{"formula": "TiNb₂Mo₃", "sg": "Cmm2, orthorhombic", "case": "(100) face, 9.5 Å thin film", "xc": "r²SCAN+SOC", "remark": "doubtful: it includes the strain energy of another functional's geometry", "surface energy γ [J m⁻²]": 2.88}
{"formula": "Ir₅Rh", "sg": "Amm2, orthorhombic", "case": "(110) face, 5.8 Å thin film", "xc": "PET-OMat-S (machine-learned potential)", "surface energy γ [J m⁻²]": 2.58}
{"formula": "VCr", "sg": "Cmmm, orthorhombic", "case": "(010) face, 8.3 Å thin film", "xc": "LDA", "remark": "doubtful: it includes the strain energy of another functional's geometry", "surface energy γ [J m⁻²]": 3.33}
{"formula": "BaIr", "sg": "P63/mmc", "case": "(11-20) surface, 10.9 Å film", "xc": "r2SCAN", "surface energy γ [J m⁻²]": 0.67}
{"formula": "ScHf₂N₃", "sg": "P3̄m1, trigonal", "case": "(101̄0) face, 8.2 Å thin film", "xc": "PET-OMat-S (machine-learned potential)", "surface energy γ [J m⁻²]": 2.73}
{"formula": "ScPt₃Al₂", "sg": "P6₃/mmc, hexagonal", "case": "(101̄0) face, 7.4 Å thin film", "xc": "HSE06", "remark": "doubtful: it includes the strain energy of another functional's geometry", "surface energy γ [J m⁻²]": 2.09}
{"formula": "Ti₃Ir₂NiIn₂Al", "sg": "Amm2, orthorhombic", "case": "(010) face, 19.0 Å thin film", "xc": "HSE06", "remark": "doubtful: it includes the strain energy of another functional's geometry", "surface energy γ [J m⁻²]": 2.03}
{"formula": "Mg₂ScZn", "sg": "I4/mmm, tetragonal", "case": "(100) face, 6.8 Å thin film", "xc": "MACE-MPA-0 (machine-learned potential)", "surface energy γ [J m⁻²]": 0.97}